| Crystal | Space group | Method | Bulk modulus [GPa] |
|---|---|---|---|
| tetragonal NiCuZnAl | P4mm | GGA-PBEsol | 151 |
| CuPt2Zn | I-4m2 | PET-OMat-S (machine-learned potential) | 173 |
| monoclinic W$_2$SeS$_2$Te | Cm | rVV10 | 50 |
| monoclinic Hf$_2$TiSe$_6$ | C2/m | rVV10 | 36 |